Calculated properties

Crystal; Method; Remark; Intrinsic activation energy of the surface step, from the adsorbed reactant [eV]
loss of one H atom from adsorbed CHC to the Ru(0001) surface, leaving C2* and H*; optB88-vdW//rev-vdW-DF2; the same calculation in rev-vdW-DF2 missed its lab check; 1.35